Ga at the Σ11 (113)[1-10] symmetric tilt grain boundary in fcc Al, substituting on the most compressed Al site, one solute atom per 0.93 nm² by r2SCAN (remark: this method missed its lab check) -> dopant or impurity segregation energy, bulk Al substitutional site as zero (negative if trapped) 0.01 eV